Na2O (#186) by PBEsol -> formation enthalpy -1.1 eV per atom; vs experimental value: Na2O (Fm-3m): formation enthalpy -414.22 kJ/mol (298.15 K)
TiIr4Cu (#216) by r²SCAN -> DOS within ~0.2 eV of EF 1.137 states/eV per atom